crystal	space group	system	method	remark	result
BiCs₆SbTe₆	R3m	-	r²SCAN+rVV10	doubtful: it includes the strain energy of another functional's geometry	enthalpy of formation -0.94 eV atom⁻¹
ScSe₂	P1̄	atomically thin sheet, 1 layer	vdW-DF3-opt2	-	EA 4.58 eV